first transition state in the aqueous cleavage of the In-P bond of In(OH)2(H2O)-PH2 (a cluster model of InP) by acetic acid, 3 further explicit waters, etchant at 1 mol/L, a path on which the metal first binds the new group; at this point: In-O forms | B3LYP-D4/C-PCM | In-P distance (bond to the leaving group) 2.492 Å | magnitude of the imaginary frequency 71 cm-1 | In-O distance (forming bond) 2.875 Å | angle between the forming bond and the bond to the leaving group 80 degrees